Compound; Case; Method; Remark; Ru 3d5/2 BE shift from the substrate signal [eV]; Initial-state component of the Ru 3d5/2 binding energy shift with respect to the substrate line [eV]; Final-state contribution to the Ru 3d5/2 core-level shift relative to the substrate peak [eV]
bare RuAl(110) surface; "surface Ru atom (bonded to 6 Al and 4 Ru, and to 2 C of the adsorbate; 0.2 Å above the adsorbate-free surface's top heavy atom; one of 2 alike) beside intact adsorbed hexafluorobutadiene, areal coverage of 1.00 per square nanometer"; r²SCAN ΔSCF on r²SCAN+rVV10 geometries; "its lab check passed, but had no case like this; at best metastable, as a reacted form is lower"; 0.46; 0.35; 0.11